With r2SCAN+rVV10, we obtain for the reaction Hf(OtBu)4 → C16H35HfO4* + H* (by C-H scission; Hf(OtBu)4 = tetrakis(tert-butoxo)hafnium) at a full inhibitor layer of ethanol (bound by EtOH → C2H5O* + ½ H2; 5.7 per nm²) on bare Ru(0001) (1.57 nm² cell) (remark: the inhibitors move aside, over an unknown barrier) a q_Bader of the reacting Ru atom at the transition state of 0.12 e, a q_Bader of the reacting C atom at the transition state of -0.19 e and a q_Bader of the reacting H atom at the transition state of -0.04 e.